Pt3Sn4 (space group #12) by AM05 (remark: doubtful: it includes the strain energy of another functional's geometry) → formation enthalpy -0.43 eV per atom
Ga2SeSTe (space group Cc) by SevenNet-l3i5 (machine-learned potential) → formation enthalpy -0.55 eV per atom
K3Bi3Te2SSe3 (space group Cm) by hybrid DFT (HSE06) → formation enthalpy -0.77 eV per atom
ordered Mg0.2Cd0.2Zn0.6Se (space group #160) by SevenNet-0 (machine-learned potential) → formation enthalpy -0.79 eV per atom
CaCuGeH (space group #129) by rev-vdW-DF2 (remark: doubtful: it includes the strain energy of another functional's geometry) → formation enthalpy -0.43 eV per atom
In2Al3GaP4Sb2 (space group Cm) by hybrid DFT (HSE06) → formation enthalpy -0.36 eV per atom
NiTi3 (space group #123) by DFT (PBEsol) → formation enthalpy -0.21 eV per atom
Au2GeY3 (space group #123) by DFT (PBEsol) → formation enthalpy -0.82 eV per atom
La3P4Sn (space group #221) by DFT (r2SCAN) → formation enthalpy -1.26 eV per atom
BaMoF6 (space group R-3m) by WC → formation enthalpy -3.11 eV per atom
MgZn5S3Se3 (space group P3m1) by hybrid DFT (HSE06) → formation enthalpy -1.01 eV per atom
Rh2Ti (space group #65) by RPA@r2SCAN → formation enthalpy -0.69 eV per atom